Calculated properties

## S2 Ti1 (No. 60)
DD-RSH-CAM results
calculated Eg^dir: 1.098 eV

## Hf4CN3 (P-3m1)
GGA-PBEsol results
remark: without LO-TO splitting
top zone-centre optical mode: 703 1/cm

## K2HSCl (P21/m)
LDA results
me*: 0.43 m0

## Ag1 Pt1 W1 (No. 129), +2.4% biaxial strain in the (001) plane
HSEsol results
average volume per atom: 15.9 Å³ per atom

## Al3 Ca3 Ge2 Pd1 (No. 189)
GGA-PBEsol results
single-crystal elastic constant C44: 67.64 GPa
Poisson's ratio (Voigt–Reuss–Hill average): 0.217
longitudinal sound speed in the polycrystalline material: 5.736 km/s
S-wave velocity of the polycrystalline material: 3.448 km/s
Debye characteristic temperature from elastic data: 418.6 K

## K2 O1 Se5 Sn2 (No. 1)
r²SCAN results
remark: without LO-TO splitting
top zone-centre optical mode: 565 1/cm

## Ga2 Se2 Sr1 Te2 (No. 66), on the lattice of BaGa2Se2Te2
GLLB-SC results
calculated energy gap: 2.12 eV

## Mg2 S3 Te1 Zn2 (No. 156)
r²SCAN results
ΔEf: -1.09 eV/atom